{"compound": "N2 adsorbed on TiN(111), with a full layer of O in the places of the next N, and H on one O in three", "system": "coverage 1.08 per nm², intact", "method": "r²SCAN+rVV10", "remark": "an idealized termination", "shortest nonbonded N···Ti distance between adsorbate N and surface Ti [Å]": 3.79, "largest N-N bond length change upon adsorption [Å]": 0.000}